formula & symmetry & functional & net magnetization [μB/atom] \\
\hline
Ga2Ti7O6 & C2/m & r²SCAN+rVV10 & 0.0 \\
Na2BeC2O6 & C2, No. 5 & r2SCAN & 0.0 \\
bismuth orthoniobate & C2, No. 5 & r2SCAN & 0.0 \\
PdCa2H4 & I4mm, No. 107 & r2SCAN & 0.0 \\